Relaxed structures from a DFT study of CH3NH adsorbed on Al-terminated D023-ZrAl3(110)

They can include metastable forms and reference structures, such as a clean host or a free molecule. Learned potentials proposed many of the starting structures, and made any amorphous part.

A slab (Al66CH4NZr18), relaxed in rev-vdW-DF2 with the first 48 atoms held:
90
Lattice="12.1265 0 0 -0.2084 12.1247 0 0 0 25" pbc="T T F"
Al 6.063 0 6
Al 0.993 1.01 6
Al 8.05 2.021 6
Al 2.979 3.031 6
Al 10.036 4.042 6
Al 4.966 5.052 6
Al -0.104 6.062 6
Al 6.952 7.073 6
Al 1.882 8.083 6
Al 8.938 9.094 6
Al 3.869 10.104 6
Al 10.925 11.114 6
Al 3.529 0.505 7.417
Zr 10.662 1.439 7.417
Zr 5.437 2.602 7.417
Al 0.444 3.537 7.417
Al 7.502 4.546 7.417
Zr 2.508 5.481 7.417
Zr 9.41 6.644 7.417
Al 4.416 7.579 7.417
Al 11.474 8.588 7.417
Zr 6.481 9.523 7.417
Zr 1.256 10.685 7.417
Al 8.389 11.62 7.417
Al 6.063 0 8.834
Al 0.993 1.01 8.834
Al 8.05 2.021 8.834
Al 2.979 3.031 8.834
Al 10.036 4.042 8.834
Al 4.966 5.052 8.834
Al -0.104 6.062 8.834
Al 6.952 7.073 8.834
Al 1.882 8.083 8.834
Al 8.938 9.094 8.834
Al 3.869 10.104 8.834
Al 10.925 11.114 8.834
Zr 3.451 0.581 10.25
Al 10.584 1.516 10.25
Al 5.515 2.525 10.25
Zr 0.522 3.46 10.25
Zr 7.423 4.623 10.25
Al 2.43 5.558 10.25
Al 9.488 6.567 10.25
Zr 4.495 7.502 10.25
Zr 11.396 8.665 10.25
Al 6.403 9.599 10.25
Al 1.334 10.608 10.25
Zr 8.467 11.543 10.25
Al 6.068 -0.001 11.589
Al 8.051 2.016 11.589
Al 10.035 4.041 11.583
Al 12.021 6.066 11.59
Al 1.879 8.085 11.59
Al 3.869 10.105 11.583
Al 1.002 1.021 11.729
Al 2.967 3.019 11.723
Al 4.978 5.065 11.723
Al 6.942 7.063 11.729
Al 8.956 9.111 11.716
Al 10.908 11.097 11.716
Zr 10.651 1.444 13.053
Zr 5.449 2.591 13.055
Zr 2.496 5.494 13.056
Zr 9.42 6.638 13.051
Zr 6.477 9.534 13.053
Zr 1.262 10.675 13.051
Al 11.427 8.635 13.283
Al 8.433 11.578 13.281
Al 3.466 0.565 13.417
Al 0.505 3.475 13.419
Al 7.44 4.608 13.417
Al 4.479 7.518 13.419
Al 8.053 2.027 14.246
Al 10.036 4.042 14.227
Al 12.018 6.061 14.248
Al 1.884 8.087 14.248
Al 3.869 10.104 14.227
Al 5.849 12.122 14.246
Al 2.97 3.022 14.536
Al 4.976 5.062 14.536
Al 1.005 1.021 14.558
Al 6.943 7.061 14.559
Al 8.893 9.052 14.574
Al 10.968 11.162 14.573
N 9.953 10.086 15.909
H 10.611 9.439 16.364
H 8.497 11.515 16.471
C 9.201 10.826 16.959
H 8.625 10.137 17.595
H 9.881 11.416 17.592

A slab (Al66CH4NZr18), relaxed in rev-vdW-DF2 with the first 48 atoms held:
90
Lattice="12.1265 0 0 -0.2084 12.1247 0 0 0 25" pbc="T T F"
Al 6.063 0 6
Al 0.993 1.01 6
Al 8.05 2.021 6
Al 2.979 3.031 6
Al 10.036 4.042 6
Al 4.966 5.052 6
Al -0.104 6.062 6
Al 6.952 7.073 6
Al 1.882 8.083 6
Al 8.938 9.094 6
Al 3.869 10.104 6
Al 10.925 11.114 6
Al 3.529 0.505 7.417
Zr 10.662 1.439 7.417
Zr 5.437 2.602 7.417
Al 0.444 3.537 7.417
Al 7.502 4.546 7.417
Zr 2.508 5.481 7.417
Zr 9.41 6.644 7.417
Al 4.416 7.579 7.417
Al 11.474 8.588 7.417
Zr 6.481 9.523 7.417
Zr 1.256 10.685 7.417
Al 8.389 11.62 7.417
Al 6.063 0 8.834
Al 0.993 1.01 8.834
Al 8.05 2.021 8.834
Al 2.979 3.031 8.834
Al 10.036 4.042 8.834
Al 4.966 5.052 8.834
Al -0.104 6.062 8.834
Al 6.952 7.073 8.834
Al 1.882 8.083 8.834
Al 8.938 9.094 8.834
Al 3.869 10.104 8.834
Al 10.925 11.114 8.834
Zr 3.451 0.581 10.25
Al 10.584 1.516 10.25
Al 5.515 2.525 10.25
Zr 0.522 3.46 10.25
Zr 7.423 4.623 10.25
Al 2.43 5.558 10.25
Al 9.488 6.567 10.25
Zr 4.495 7.502 10.25
Zr 11.396 8.665 10.25
Al 6.403 9.599 10.25
Al 1.334 10.608 10.25
Zr 8.467 11.543 10.25
Al 8.051 2.018 11.59
Al 10.036 4.042 11.584
Al 12.021 6.067 11.59
Al 1.878 8.085 11.589
Al 3.868 10.103 11.584
Al 5.858 12.123 11.59
Al 1.003 1.02 11.729
Al 2.967 3.018 11.723
Al 4.979 5.065 11.723
Al 6.943 7.063 11.729
Al 8.956 9.112 11.717
Al 10.907 11.097 11.717
Zr 10.652 1.446 13.051
Zr 5.45 2.59 13.056
Zr 2.496 5.493 13.055
Zr 9.421 6.641 13.053
Zr 6.475 9.533 13.05
Zr 1.26 10.674 13.053
Al 11.43 8.632 13.281
Al 8.435 11.575 13.282
Al 3.466 0.565 13.418
Al 0.505 3.476 13.417
Al 7.44 4.608 13.418
Al 4.479 7.519 13.417
Al 8.054 2.024 14.249
Al 10.036 4.043 14.228
Al 12.02 6.059 14.247
Al 1.887 8.087 14.247
Al 3.868 10.104 14.228
Al 5.852 12.121 14.249
Al 2.97 3.022 14.536
Al 4.975 5.062 14.536
Al 1.003 1.024 14.559
Al 6.94 7.063 14.558
Al 8.896 9.048 14.575
Al 10.972 11.159 14.574
N 9.909 10.13 15.911
H 9.249 10.777 16.362
H 11.363 8.702 16.48
C 10.659 9.394 16.965
H 9.978 8.805 17.598
H 11.235 10.084 17.6
